{"formula": "ferroelectric orthorhombic HfO2", "case": "F(O)–Ti(Hf) center, in its lowest form at each charge", "xc": "HSE", "remark": "the supercell may bias an open shell's anisotropy; its two charges lie on unlike sites or axes; not checked against measurements", "thermodynamic transition level ε(+1/0) relative to the valence band maximum at a hydrostatic volumetric strain of -1.5% [eV]": 3.402, "thermodynamic transition level ε(+1/0) relative to the valence band maximum at a hydrostatic volumetric strain of +1.5% [eV]": 3.298, "thermodynamic transition level ε(+1/0) relative to the valence band maximum under -2% biaxial strain in the (001) plane [eV]": 3.396, "thermodynamic transition level ε(+1/0) relative to the valence band maximum under +2% biaxial strain in the (001) plane [eV]": 3.321, "(+1/0) charge transition level above the VBM at -1% strain under uniaxial stress along [100] [eV]": 3.317, "(+1/0) charge transition level above the VBM at +1% strain under uniaxial stress along [100] [eV]": 3.377}